We ran transition-state theory on r2SCAN+rVV10 on the reaction SH* → S* + H* (decomposition of an adsorbed fragment; the group's H moves to a surface As atom that is three or more bonds from its site, and its S atom bonds to a surface In atom that is two bonds from its site) at two bonded surface atoms (In-SH and As-H) on otherwise clean InAs(110) (1.57 nm² cell) (remark: this method missed its lab check on barriers) and found that its common logarithm of the reaction rate constant over the barrier (s⁻¹) at T = 400 °C is 4.8, its common logarithm of the reaction rate constant over the barrier (s⁻¹) at T = 550 °C is 6.0 and its common logarithm of the reaction rate constant over the barrier (s⁻¹) at T = 700 °C is 6.8. We ran RPBE//rev-vdW-DF2 on the reaction Hf(MeCp)(CH3)* → Hf(MeCp)* + CH3* on Hf/N-terminated HfN(100) and found that its energy barrier for the surface reaction from the adsorbed initial state is 0.99 eV. We ran r2SCAN+rVV10 on the etch step Cl(g) → Cl (on its neighbour Si), with the surface's Si-Si parted (the first reaction of Cl• near the Si-Si back bond of (*Si)2(*SiH)SiCl) on mono-H-terminated Si(100)-(2×1) (one H bonded to each dimer atom) (surface area of 1.18 nm² per cell) (remark: this method missed its lab check on barriers; a barrierless path may exist; another bond may react more easily; its electronic state is in doubt; semilocal DFT tends to lower or remove radicals' barriers; the etchant has already bound at the start; the path was followed in a higher electronic state; the saddle may be that of another motion) and found that its activation energy from the initial state is 0.24 eV. When the transition state of the gas-phase silylation MoH2(EtCp)2 + SiH4 → MoH2(EtCp)(SiH3) + EtCpH (triplet path; EtCpH: 1-ethylcyclopentadiene) is calculated with ωB97X-D3(BJ), the imaginary-mode wavenumber (magnitude) is 677 1/cm, the Mo···H separation in the additional bonding contact between the reactants is 1.74 Å, the Mayer bond index of the additional Mo–H bond joining the two reactants is 0.43, the H···Si separation in the additional bonding contact between the reactants is 1.98 Å, the Mayer bond index of the additional H–Si bond joining the two reactants is 0.26 and the Hirshfeld charge of the first reactant fragment is 0.19 e. When Si–Ge bond cleavage in SiH3-GeH3 (a cluster model of SiGe) by NH2O⁻ in aqueous solution (1 M etchant, 3 more waters treated explicitly, associative channel) is calculated with DLPNO-CCSD(T)/CBS//B3LYP-D4 plus ωB97M-V/SMD solvation (remark: this method missed its lab check; ωB97M-V's barriers for Ge and SiGe are far above those from measured etch rates), the Δ‡G at 25 °C (greatest increase from the reactants or any preceding local minimum) is 48.6 kJ mol⁻¹ and the lg(k/s⁻¹) per bond from Eyring theory at 25 °C and c(etchant) = 1 mol/L is 4.3. When S on Ge's site at the 90° Shockley partial in Ge (space group Fd-3m) (Burgers vector 1/6⟨112⟩, line along ⟨110⟩, glide plane (111), core structure: glide set, with the double-period reconstruction, one defect per 16.1 Å of line) is calculated with r2SCAN (remark: this method missed its lab check in Si), the binding energy to the dislocation (positive = attractive) at a Fermi level 0.02 eV above the VBM is 1.19 eV and the binding energy to the dislocation (positive = attractive) at a Fermi level 0.24 eV above the VBM is 1.48 eV. We ran LDA on monoclinic P21/c ZrO2 co-doped with La (6.25%) and Nb (6.25%) on the cation sublattice (in-plane lattice fixed to the polar phase's (001) plane at -2% biaxial strain, most stable orientation of this phase, one Zr28La2Nb2O64 special quasirandom structure) (remark: not checked against measurements) and found that its film energy relative to the polar orthorhombic phase (Pca2_1) film is -5.9 meV per formula unit. We ran optB88-vdW on rev-vdW-DF2 geometries on an ordered monolayer of the aminosilane C6H17NSi (O-H* + R-SiMe2(NMe2) → O-SiMe2R* + HNMe2, R = ethyl) on 4H-SiC(0001) surface with 1 ML OH (one per outermost Si atom) (remark: not checked against measurements; on the hexagonally stacked one of this polytype's two terraces; a small difference, which magnifies errors) and found that its reaction energy per additional molecule as coverage goes from 2.04 to 2.44 nm⁻² (negative if favourable) is 0.9 eV and its reaction energy per additional molecule as coverage goes from 2.44 to 3.05 nm⁻² (negative if favourable) is -1.6 eV. When polar orthorhombic (Pca21) HfO2 with Mg on 6.25% of the cation sites and Nb on 12.5% of the cation sites (stress-free, one quasi-random Hf26Nb4Mg2O64 cell, uniform polarization reversal through the tetragonal structure) is calculated with r2SCAN+rVV10 (remark: not checked against measurements; the tetragonal structure is distorted), the transition-state energy for polarization switching, relative to the initial polar state is 62.6 meV per formula unit, the energy of the polarization-reversed state with respect to the starting state, for a fixed dopant arrangement is -8.4 meV per formula unit and the ferroelectric polarization P_s along c, half of the total reversal 2P_s is 53.3 μC/cm2. We ran LAK on r2SCAN geometries on an O atom (bonded to 1 In and 2 Ga; 3.37 Å from the defect) at an O vacancy (charge 0; the missing O was bonded to 2 In, 1 Ga and 1 Zn; nearest metals Zn at 1.5 Å, Ga at 1.7 Å, In at 2.2 Å, In at 2.7 Å and In at 3.2 Å) in amorphous InGaZnO_x (In/Ga/Zn molar ratio 3/2/1) (remark: such values missed their lab check; a learned potential made the glass) and found that its ¹⁷O C_Q is 5.53 MHz. We ran HSE06 on r2SCAN geometries on a Zn atom (bonded to 4 O; 3.42 Å from the defect) at an O vacancy (charge 0; the missing O was bonded to 2 Ga and 2 Zn; nearest metals Ga at 1.2 Å, Ga at 1.6 Å, Zn at 2.4 Å, Zn at 2.4 Å and Zn at 3.4 Å) in amorphous gallium zinc oxide with an atomic Ga:Zn ratio of 1:1 (remark: such values missed their lab check; a learned potential made the glass) and found that its C_Q(⁶⁷Zn) is 21.3 MHz. We ran harmonic transition-state theory on r2SCAN+rVV10//rev-vdW-DF2 on the reaction SiBr3N(CH3)2* → SiBr2N(CH3)2* + Br* on Si-terminated HfSi(210) (axes b < c < a) (remark: the same calculation in rev-vdW-DF2 missed its lab check on barriers; the saddle is mainly another motion than the bond's breaking) and found that its 200 °C forward rate constant, log10(k/s⁻¹) is 9.4, its 300 °C forward rate constant, log10(k/s⁻¹) is 9.7, its 400 °C forward rate constant, log10(k/s⁻¹) is 10.0 and its log10 of the fraction of gas-phase collisions with the surface that lead to reaction at 300 °C is 0.0.